DFT results

When Pm substituting for Y in YGaS3 (space group Ama2) is calculated with r2SCAN+rVV10 with HSE06 band edges, the number of unpaired spins in the +1 charge state (4f electrons not counted) is 1 and the number of unpaired spins in the 0 charge state (4f electrons not counted) is 0.00.

When Fe substituting for Sm in NaSmSe2 (space group R-3m) is calculated with r2SCAN+rVV10 with HSE06 band edges, the number of unpaired spins in the +1 charge state (4f electrons not counted) is 4, the number of unpaired spins in the 0 charge state (4f electrons not counted) is 5 and the number of unpaired spins in the -1 charge state (4f electrons not counted) is 4.